[HSE06] Rh2ZnB (P21/m), neutral Rh-on-Zn antisite, 32-atom cell: density of states within about 0.4 eV of the Fermi level = 0.284 states/eV per atom